Within r²SCAN with independent particles and HSE06's gap, at 589 nm, w-BAs (gap: HSE06, wavelength: 589, thickness: 500) is found to have a sub-direct-gap refractive index n(589 nm) of 3.07 and a birefringence Δn at 589 nm for a photon energy below the direct gap of 0.109.
Within r²SCAN with independent particles and G0W0's gap, at 589 nm, the strontium yttrium oxide SrY₂O₄ in Fd3̄m, no. 227 (gap: G0W0, wavelength: 589, thickness: 500) is found to have a sub-direct-gap refractive index n(589 nm) of 1.82 and a birefringence Δn at 589 nm for a photon energy below the direct gap of 0.000.
the cesium potassium magnesium fluoride CsKMg₂F₆ in Fm3̄m, no. 225 (gap: HSE06, wavelength: 589, thickness: 500) was studied in r²SCAN with independent particles and HSE06's gap, at 589 nm, where its sub-direct-gap refractive index n(589 nm) equals 1.49 and its birefringence Δn at 589 nm for a photon energy below the direct gap equals 0.000.
Within r²SCAN with independent particles and G0W0's gap, at 589 nm, GaAlSiO₅ in P1̄, no. 2 (gap: G0W0, wavelength: 589, thickness: 500) is found to have a sub-direct-gap refractive index n(589 nm) of 1.69 and a birefringence Δn at 589 nm for a photon energy below the direct gap of 0.026.
Within r²SCAN with independent particles and HSE06's gap, at 589 nm, the sodium lutetium telluride NaLuTe₂ in R3̄m, no. 166 (gap: HSE06, wavelength: 589, thickness: 500) is found to have a sub-direct-gap refractive index n(589 nm) of 2.80 and a birefringence Δn at 589 nm for a photon energy below the direct gap of 0.262.
Within r²SCAN with independent particles and G0W0's gap, at 589 nm, Li₂ZnSiO₄ in Pc, no. 7 (gap: G0W0, wavelength: 589, thickness: 500) is found to have a sub-direct-gap refractive index n(589 nm) of 1.61 and a birefringence Δn at 589 nm for a photon energy below the direct gap of 0.010.